{"compound": "gamma AlTi", "system": "[110], [001] shear strain component = +3%", "method": "r²SCAN", "average nearest-neighbor distance [Å]": 2.800, "shortest Ti–neighbor distance in the first coordination shell [Å]": 2.800, "maximum distance from Ti to its first-shell neighbors [Å]": 2.885}